Calculated properties

Formula; Space group; System; Method; Result
RhAsS; Pca21; -; r²SCAN; "square root of the a-axis mean-square displacement of Rh at 298 K 0.053 Å; rms displacement u_rms of Rh along [010] at T = 298 K 0.052 Å; rms thermal displacement of Rh atoms parallel to c at 298 K 0.053 Å; square root of the a-axis mean-square displacement of As at 298 K 0.057 Å; rms displacement u_rms of As along [010] at T = 298 K 0.057 Å; rms thermal displacement of As atoms parallel to c at 298 K 0.057 Å"
CIPS (CuInP2S6); Cc; -; r2SCAN+rVV10 and r2SCAN; "frequency of the strongest IR mode 574 cm⁻¹; IIR of the strongest band 471 km/mol; total infrared absorption intensity 2805 km/mol; wavenumber of the highest-lying longitudinal polar phonon 598 cm⁻¹"
ZrCl; R-3m; electrons; HSE06+SOC; "S (300 K, doping 1e+18 cm⁻³) -30 μV/K; S (300 K, doping 1e+19 cm⁻³) -32 μV/K; S (300 K, doping 1e+20 cm⁻³) -42 μV/K; S (300 K, doping 1e+21 cm⁻³) -63 μV/K"
SnNiMgO4; Imma; at 600 kelvin; r2SCAN+U; "lattice thermal conductivity κL in the a direction 11 W/m·K; lattice thermal conductivity κl in the b direction 13 W/m·K; c-axis lattice thermal conductivity 10 W/m·K"